First-principles data

Task: estimate the PBEsol on HSE06 geometries result for O-site Te (Te(O)) in β-gallium oxide (C2/m) (S = 1/2 center of charge +1 and roughly Cs symmetry, on the O site coordinated by 3 Ga at 1.91 Å on average) (remark: this charge is never the stable one).
Answer: total spin-up minus spin-down population of the Ga atoms 0.08 electrons, total spin-up minus spin-down population of the O atoms 0.44 electrons and total spin-up minus spin-down population of the Te atoms 0.48 electrons